Computed values

Crystal	Space group	Method	Result
K2PdTe2	Immm	r2SCAN+rVV10 shifted to the HSE06 gap	refractive index at 589 nm (along a) 4.87; refractive index at 589 nm (along b) 3.60; refractive index at 589 nm (along c) 2.18
AgAlTeS	I212121	r2SCAN+rVV10 shifted to the HSE06 gap	refractive index at 589 nm (along a) 2.71; refractive index at 589 nm (along b) 2.76; refractive index at 589 nm (along c) 2.76
Rb2ZrAs2S6	P-3	r2SCAN+rVV10 shifted to the HSE06 gap	refractive index at 589 nm (across c) 2.99; refractive index at 589 nm (along c) 2.34
MgCdMnTe3	P3m1	r2SCAN+rVV10 shifted to the HSE06 gap	refractive index at 589 nm (across c) 2.73; refractive index at 589 nm (along c) 2.70
SrMn3(PO4)3	Imma	r2SCAN+U shifted to the HSE06 gap	refractive index at 589 nm (along a) 3.00; refractive index at 589 nm (along b) 1.84; refractive index at 589 nm (along c) 1.73
LiTlNpS3	Cmcm	r2SCAN shifted to the HSE06 gap	refractive index at 589 nm (along a) 2.77; refractive index at 589 nm (along b) 2.47; refractive index at 589 nm (along c) 2.60
CmPoCl	Pnma	r2SCAN+rVV10 shifted to the HSE06 gap	refractive index at 589 nm (along a) 3.88; refractive index at 589 nm (along b) 3.97; refractive index at 589 nm (along c) 3.68
CaHClF2	P21/m	r2SCAN shifted to the HSE06 gap	refractive index at 589 nm (along b) 1.62; refractive index at 589 nm (nearly perpendicular to the ab plane) 1.64; refractive index at 589 nm (at 4° from a) 1.69